Relaxed structures from a DFT study of the reaction chd* → cyclo[CH2CHCHCHCHCH]* + H* on Ru(0001) precovered with 4.9 C2H5 per nm²

They can include metastable forms and reference structures, such as a clean host or a free molecule. Learned potentials proposed many of the starting structures, and made any amorphous part.

A slab (C10H25Ru64), relaxed in rev-vdW-DF2 with the first 32 atoms held:
99
Lattice="10.8425 0 0 -5.4212 9.3898 0 0 0 25" pbc="T T F"
Ru 0 1.565 6
Ru 2.711 1.565 6
Ru 5.421 1.565 6
Ru 8.132 1.565 6
Ru -1.355 3.912 6
Ru 1.355 3.912 6
Ru 4.066 3.912 6
Ru 6.777 3.912 6
Ru -2.711 6.26 6
Ru 0 6.26 6
Ru 2.711 6.26 6
Ru 5.421 6.26 6
Ru -4.066 8.607 6
Ru -1.355 8.607 6
Ru 1.355 8.607 6
Ru 4.066 8.607 6
Ru 1.355 0.783 8.138
Ru 4.066 0.783 8.138
Ru 6.777 0.783 8.138
Ru 9.487 0.783 8.138
Ru 0 3.13 8.138
Ru 2.711 3.13 8.138
Ru 5.421 3.13 8.138
Ru 8.132 3.13 8.138
Ru -1.355 5.477 8.138
Ru 1.355 5.477 8.138
Ru 4.066 5.477 8.138
Ru 6.777 5.477 8.138
Ru -2.711 7.825 8.138
Ru 0 7.825 8.138
Ru 2.711 7.825 8.138
Ru 5.421 7.825 8.138
Ru 2.717 1.55 10.243
Ru 8.119 1.549 10.262
Ru 0.018 1.563 10.264
Ru 5.421 1.565 10.283
Ru -1.352 3.926 10.27
Ru 1.359 3.892 10.257
Ru 4.064 3.9 10.265
Ru 6.784 3.934 10.262
Ru -2.7 6.262 10.25
Ru -0.004 6.255 10.277
Ru 2.712 6.274 10.264
Ru 5.435 6.261 10.289
Ru -4.051 8.603 10.286
Ru -1.351 8.607 10.277
Ru 1.359 8.603 10.27
Ru 4.056 8.602 10.26
Ru 1.39 0.808 12.323
Ru 4.04 0.783 12.323
Ru 9.516 0.803 12.291
Ru -0.002 3.092 12.31
Ru 8.156 3.093 12.315
Ru 5.437 3.155 12.331
Ru 1.357 5.435 12.31
Ru 4.058 5.468 12.296
Ru -2.713 7.842 12.325
Ru -0.006 7.852 12.343
Ru 5.44 7.851 12.335
Ru 6.809 0.821 12.376
Ru 2.689 3.171 12.362
Ru -1.342 5.516 12.395
Ru 6.75 5.466 12.393
Ru 2.762 7.847 12.388
C 2.575 4.4 14.117
H 1.74 5.192 14.216
C 7.508 1.521 14.287
H 7.907 2.583 14.316
H 5.638 3.683 14.28
C 6.303 4.618 14.324
H 3.501 5.025 14.287
H 0.212 7.546 14.367
H 5.36 7.826 14.423
C -1.113 5.75 14.531
C 3.128 7.844 14.522
H 8.406 0.95 14.572
H 7.288 4.214 14.6
H 10.071 0.028 14.817
H -0.41 4.968 14.862
H 2.958 6.827 14.9
H -2.089 5.522 14.983
C -0.649 7.127 14.981
H -1.46 7.871 14.968
C 4.501 8.335 14.957
H 2.342 8.469 14.967
H 5.525 1.887 15.186
H 1.462 2.97 15.332
C 6.475 1.385 15.415
H 3.221 2.783 15.437
C 2.411 3.524 15.371
H 4.811 5.831 15.426
C 5.817 5.411 15.536
H 6.234 0.324 15.581
H 6.503 6.249 15.736
H -0.206 7.124 15.998
H 4.722 8.112 16.02
H 2.424 4.136 16.292
H 6.863 1.792 16.367
H 5.809 4.766 16.434
